Simulation summary

Calculations on a substitutional antimony impurity at the tellurium site (site 1 of 4) in monoclinic PtSTe (Pm, #6) (1 in every 8 substituted) with r²SCAN+D3(BJ) yield a substitutional energy of -0.1 eV.
With r²SCAN, we obtain for a substitutional iridium impurity at the tin site in orthorhombic Sr2SnO4 (strontium tin oxide) (Cmce, #64) (1 in every 4 substituted) a substitutional energy of 3.4 eV.